Simulation summary

## amorphous InGaZnO4, Ga atom (bonded to 4 O; 2.78 Å from the defect) at interstitial H (charge -1; as a hydroxyl; nearest metals Ga at 2.5 Å, Ga at 2.5 Å, Ga at 2.8 Å, Ga at 2.9 Å and In at 3.0 Å)
HSE06 on r2SCAN geometries results
remark: such values missed their lab check; a learned potential made the glass; metals trap two of the electrons, and in HSE06 such forms are almost never as stable as charge +1; includes a lasting rearrangement of the glass
⁷¹Ga QCC (C_Q): 17.0 MHz